formula; case; functional; remark; enthalpy at 298 K relative to the separated reactants [kJ/mol]
reactant complex of the gas-phase ligand exchange SiH(CH3)2(N(CH3)2) + Al(CH3)3 → Si(CH3)3(N(CH3)2) + AlH(CH3)2; spin singlet; PW6B95-D3(BJ)//ωB97X-D3(BJ); not checked against measurements; -98.8
exit-channel complex of the gas-phase NbF5 + In(CH3)3 → Nb(CH3)F4 + In(CH3)2F ligand exchange; spin singlet; r²SCAN-D4//ωB97X-D3(BJ); not checked against measurements; -102.2
RhCl(PF3)2·(CH3)2NNH2 adduct preceding gas-phase protolysis to Rh(CH3N(CH3)NH)(PF3)2 and HCl; spin singlet; ωB97M-V//ωB97X-D3(BJ); not checked against measurements; -161.7
the reactant complex of the gas-phase oxidative addition Mo(CH2CHCHCH2)2 + CH3CH2I → Mo(CH2CHCHCH2)2(C2H5)I; triplet; r²SCAN-D4//ωB97X-D3(BJ); not checked against measurements; -48.8
initial complex formed between TaF5 and CH3CH2OH in the gas phase before protolytic cleavage to Ta(CH3CH2O)F4 and HF; spin singlet; PW6B95-D3(BJ)//ωB97X-D3(BJ); not checked against measurements; -106.9
intermediate of the gas-phase ligand exchange Nb((CH3)3CN)(N(CH3)2)3 + AlH(CH3)2 → NbH((CH3)3CN)(N(CH3)2)2 + Al(N(CH3)2)(CH3)2; S = 0, new bonds formed and old bonds not yet broken; r²SCAN-D4//ωB97X-D3(BJ); not checked against measurements; -151.4
product complex of the gas-phase protonolysis Zr(N(CH3)2)4 + HI → Zr(N(CH3)2)3I + HN(CH3)2; spin singlet; PW6B95-D3(BJ)//ωB97X-D3(BJ); not checked against measurements; -180.6
the product complex of the gas-phase ligand exchange MoF5 + TiCl4 → MoClF4 + TiCl3F; doublet; r²SCAN-D4//ωB97X-D3(BJ); not checked against measurements; -59.0
the reactant complex of the gas-phase oxidative addition Ir(Me-amd)(CO)2 + HI → IrH(Me-amd)I(CO)2; "singlet; Me-amd: N,N'-dimethylacetamidinate"; PBE0-D3(BJ)//ωB97X-D3(BJ); not checked against measurements; -54.4
product complex (PC) for the silylation MoCl4(g) + Si2Cl6(g) → Mo(SiCl3)Cl3(g) + SiCl4(g); triplet multiplicity; ωB97M-V//ωB97X-D3(BJ); not checked against measurements; -39.3
the product complex of the gas-phase protolysis PtF6 + HBr → PtBrF5 + HF; triplet; PW6B95-D3(BJ)//ωB97X-D3(BJ); "not checked against measurements; strong spin-orbit coupling is left out"; -171.7
the reactant complex of the gas-phase protolysis GeCl(OH)3 + H2O → Ge(OH)4 + HCl; singlet; r²SCAN-D4//ωB97X-D3(BJ); not checked against measurements; -34.2
product complex (PC) for the silylation Al(CH3)3(g) + Si2Cl6(g) → Al(SiCl3)(CH3)2(g) + SiCl3CH3(g); spin singlet; PW6B95-D3(BJ)//ωB97X-D3(BJ); not checked against measurements; -79.5
the reactant complex of the gas-phase protolysis Ti(N(CH3)2)2Cl2 + CH3OH → Ti(N(CH3)2)2(CH3O)Cl + HCl; singlet; PW6B95-D3(BJ)//ωB97X-D3(BJ); not checked against measurements; -38.4
reaction intermediate along the gas-phase insertion pathway from Al(CH3)3 and SiHCl to Al(SiHClCH3)(CH3)2; singlet, containing both reactant and product bonds, off the reaction pathway; PW6B95-D3(BJ)//ωB97X-D3(BJ); not checked against measurements; -115.8
reactant complex of the gas-phase ligand exchange ScCp3 + AlCl3 → ScCp2Cl + AlCpCl2; spin singlet; ωB97M-V//ωB97X-D3(BJ); not checked against measurements; -109.1